{"compound": "clean InAs(110)", "system": "reaction Al(CH3)3(g) → Al(CH3)2* + CH3* (dissociative adsorption; Al(CH3)2 goes to the As atom and CH3 to the In atom) at two bonded surface atoms (bare In and bare As), 1.57 nm² cell", "method": "rev-vdW-DF2//r2SCAN+rVV10", "remark": "r2SCAN+rVV10 missed its lab check on barriers", "activation barrier from the adsorbed state [eV]": 0.54, "transition state energy with respect to the isolated reactants [eV]": -0.45, "backward reaction barrier [eV]": 0.36}
{"compound": "the Zr adatom on Si-terminated C49 ZrSi2(021)", "system": "ideal cut", "method": "r2SCAN + transition-state theory with r2SCAN vibrations", "remark": "this method missed its lab check on pure metals' adatoms; a lower path may exist; a lower form of the defect may exist; uses lower magnetic states in which it wasn't relaxed; another, rearranged cut of this plane is lower; this ideal face wouldn't be stable in equilibrium", "log10 of the in-plane defect diffusivity perpendicular to [100] in cm²/s at 300 °C": -16.8, "log10 of the surface mass-transport diffusivity δD (cm³/s) at 100 °C across [100], stoichiometric crystal": -59.5, "log10 of the surface mass-transport diffusivity δD (cm³/s) at 300 °C across [100], stoichiometric crystal": -41.9, "log10 of the surface mass-transport diffusivity δD (cm³/s) at 400 °C across [100], stoichiometric crystal": -37.1}
{"compound": "clean Ir(111)", "system": "reacted RuCp2 (split into C10H8Ru (on Ir) and 2 × H (on Ir)), 0.98 nm⁻² coverage", "method": "r2SCAN on r2SCAN+rVV10 geometries", "remark": "other products may be lower", "work function Φ of the adsorbate/substrate system [eV]": 3.38}
{"compound": "MgZn2-type KAg2", "system": "after r2SCAN structural relaxation", "method": "r2SCAN + spin-orbit coupling + Boltzmann transport with a constant mean free path", "remark": "the same calculation in r2SCAN missed its lab check", "Hall carrier density at 295 K from the absolute value of the average Hall coefficient [×10²² cm⁻³]": 2.98, "Hall mobility per nm of mean free path at 295 K [cm²/Vs]": 1.03}
{"compound": "Br/Si(100)-(2×1) (two Br per dimer, one on each atom)", "system": "one impact of a neutral 5 eV H atom, incident along the normal, aimed at a point 0.1 Å from the highest Si atom, on a line that passes 0.77 Å from Br 2.1 Å above the top and 0.10 Å from Si at the top, slab at 0 K, depths below the host's highest atom, negative above it", "method": "r2SCAN molecular dynamics", "remark": "the total energy wasn't well conserved; one trajectory, not a mean", "total kinetic energy of the slab atoms after 143.3 fs [eV]": 1.16}
{"compound": "hydroxylated monoclinic HfO2(001), with 7.6 bridging OH per nm²", "system": "reaction O-H* + AlMe2(OiPr) → O-AlMe(OiPr)* + CH4 (first ligand exchange), computational cell spanning 1.06 nm^2", "method": "transition-state theory on RPBE//r2SCAN+rVV10", "remark": "r2SCAN+rVV10 missed its lab check on barriers", "log10 surface reaction rate constant (s⁻¹, from the adsorbed state, 100 °C)": 6.3, "log10 surface reaction rate constant (s⁻¹, from the adsorbed state, 200 °C)": 7.8, "log10 surface reaction rate constant (s⁻¹, from the adsorbed state, 300 °C)": 8.8, "log10 surface reaction rate constant (s⁻¹, from the adsorbed state, 400 °C)": 9.5}
{"compound": "SiC (4H polytype, (0001) surface, each top Si singly H-terminated)", "system": "etch step (*C)3SiH + HCl(g) → (*C)3SiCl + H2(g) (HCl replacing H), lateral cell size: 0.98 nm²", "method": "rev-vdW-DF2//r2SCAN+rVV10", "remark": "not checked against measurements; on the hexagonally stacked one of this polytype's two terraces", "E_ads of the reactant (negative if bound) [eV]": -0.12, "overall reaction energy (isolated reactants to isolated products) [eV]": -0.96, "reaction energy from separated reactants to adsorbed products [eV]": -1.00, "desorption energy of the gas-phase product [eV]": 0.04}
{"compound": "electron-impact fragmentation of CoOBr2 gas into a rearranged CoOBr⁺ cation and the atomic anion Br⁻", "method": "r2SCAN-D4//ωB97X-D3(BJ)", "remark": "not checked against measurements", "thermochemical threshold at 0 K [eV]": 9.26}
{"compound": "amorphous indium gallium zinc oxide with an atomic ratio of In:Ga:Zn = 5:1:3", "system": "In atom (bonded to 5 O; 3.29 Å from the defect) at an O vacancy holding one H (charge +1; as H on metal; the missing O was bonded to 3 In and 1 Zn; nearest metals In at 1.9 Å, In at 2.5 Å, In at 2.5 Å, Zn at 2.6 Å and In at 3.3 Å)", "method": "HSE06 on r2SCAN geometries", "remark": "such values missed their lab check, which had only other elements; a learned potential made the glass; includes a lasting rearrangement of the glass", "¹¹⁵In quadrupole coupling C_Q (eQV_zz/h) [MHz]": -289}
{"compound": "wz-GaN with a cation-site Sc concentration of 12.5%", "system": "fully relaxed, single Ga42Sc6N48 SQS, single domain", "method": "r2SCAN+rVV10", "e33 (clamped-ion) [C m⁻²]": -0.89, "ion-relaxation contribution to e33 [C m⁻²]": 1.98, "clamped-ion component C33 of the elastic tensor [GPa]": 421}
{"compound": "amorphous SiOₓ with x = 1.75 (modelled as Si40O70)", "system": "reaction Si-O + H2O → Si-OH + H-O of one molecule with one Si-O bond, mean over 3 typical bonds", "method": "r2SCAN+rVV10", "remark": "barely checked against measurements; the glass is a bond-switching model; probably about 0.2 eV too low, to judge by coupled cluster on molecules; a higher saddle may lie on the way; at some sites a higher saddle may lie on the way", "energy of the transition state with respect to the separated reactants (free molecule and glass) [eV]": 1.28, "transition-state energy above the molecule's lowest state beside the bond [eV]": 1.80}
{"compound": "bare Cu(111)", "system": "C atom (in CH3; bonded to 3 H, and to 3 Cu of the surface) of reacted ZnMe2 (split into CH3Zn (on Cu) and CH3 (on Cu)), coverage 1.14 per nm²", "method": "PBEsol ΔSCF on r2SCAN+rVV10 geometries", "remark": "its lab check passed, but had no case like this; other products may be lower", "C 1s core-level binding energy (CLBE, Fermi-level reference, aligned to one measured peak) [eV]": 283.74}